First-principles data

hybrid DFT (HSE06) predicts that arsenic on the tellurium site (next to 4 Pb and 2 Sn) in Pb3SnSe2Te2 (space group P1) (1-in-8 replacement) (remark: doubtful: it includes the strain energy of another functional's geometry) has a substitution energy of 1.19 eV.